With HSE06 on r²SCAN+rVV10 geometries, we obtain for ZrO2 in the tetragonal P42/nmc phase with 6.25% strontium and 6.25% tungsten substitution on the cation sublattice (stress-free, one quasi-random Zr28Sr2W2O64 cell) (remark: not checked against measurements) a highest occupied level relative to that of the polar Pca2_1 phase, aligned at the anions of -0.10 eV and an anion-aligned conduction band edge, with the polar Pca21 phase's conduction band edge as zero of 0.07 eV. With HSE06 on r²SCAN+rVV10 geometries, we obtain for Eu:Hf0.5Zr0.5O2 in the antipolar Pbca phase, 18.8 cation% Eu, with compensating V_O on 4.69% of O sites (stress-free, one quasi-random Hf13Zr13Eu6O61 cell) (remark: not checked against measurements; the polar phase is strongly distorted; a more distorted form of the stress-free polar phase is lower; the antipolar phase is strongly distorted; a more distorted form of the stress-free antipolar phase is lower; 4f levels left out) a highest occupied level relative to that of the polar Pca2_1 phase, aligned at the anions of -0.05 eV and an anion-aligned conduction band edge, with the polar Pca21 phase's conduction band edge as zero of -0.03 eV. With HSE06 on r²SCAN+rVV10 geometries, we obtain for HfO2:Y,Ti (P21/c monoclinic), Y on 12.5% and Ti on 6.25% of cation sites, compensating vacancies on 3.12% of O sites (stress-free, one quasi-random Hf26Y4Ti2O62 cell) (remark: not checked against measurements; the polar phase is strongly distorted) a highest occupied level relative to that of the polar Pca2_1 phase, aligned at the anions of 0.02 eV and an anion-aligned conduction band edge, with the polar Pca21 phase's conduction band edge as zero of -0.03 eV. Calculations on antipolar orthorhombic (Pbca) HfO2 with Al on 3.12% of the cation sites and V on 3.12% of the cation sites (stress-free, one quasi-random Hf30AlVO64 cell) with HSE06 on r²SCAN+rVV10 geometries (remark: not checked against measurements) yield a highest occupied level relative to that of the polar Pca2_1 phase, aligned at the anions of -0.12 eV and an anion-aligned conduction band edge, with the polar Pca21 phase's conduction band edge as zero of -0.05 eV. With HSE06 on r²SCAN+rVV10 geometries, we obtain for K:Hf0.5Zr0.5O2 in the antipolar Pbca phase, 6.25 cation% K, with compensating V_O on 4.69% of O sites (stress-free, one quasi-random Hf15Zr15K2O61 cell) (remark: not checked against measurements; a more distorted form of the stress-free polar phase is lower) a highest occupied level relative to that of the polar Pca2_1 phase, aligned at the anions of -0.05 eV and an anion-aligned conduction band edge, with the polar Pca21 phase's conduction band edge as zero of 0.08 eV. With HSE06 on r²SCAN+rVV10 geometries, we obtain for Hf0.5Zr0.5O2 in the tetragonal P42/nmc phase with 6.25% calcium and 12.5% tantalum substitution on the cation sublattice (stress-free, one quasi-random Hf13Zr13Ta4Ca2O64 cell) (remark: not checked against measurements; the tetragonal cell is distorted, and is tetragonal only on average) a highest occupied level relative to that of the polar Pca2_1 phase, aligned at the anions of -0.18 eV and an anion-aligned conduction band edge, with the polar Pca21 phase's conduction band edge as zero of 0.26 eV. Calculations on Ti-doped orthorhombic Pbcn Hf0.25Zr0.75O2 with 3.12% of cation sites doped (stress-free, one quasi-random Zr24Hf7TiO64 cell) with HSE06 on r²SCAN+rVV10 geometries (remark: not checked against measurements) yield a highest occupied level relative to that of the polar Pca2_1 phase, aligned at the anions of -0.37 eV and an anion-aligned conduction band edge, with the polar Pca21 phase's conduction band edge as zero of 0.21 eV. Calculations on the antipolar Pbca polymorph of HfO2 containing 6.25% gadolinium in its cation sublattice and 3.12% fluorine in its anion sublattice (stress-free, one quasi-random Hf30Gd2O62F2 cell) with HSE06 on r²SCAN+rVV10 geometries (remark: not checked against measurements; 4f levels left out) yield a highest occupied level relative to that of the polar Pca2_1 phase, aligned at the anions of -0.13 eV and an anion-aligned conduction band edge, with the polar Pca21 phase's conduction band edge as zero of -0.20 eV.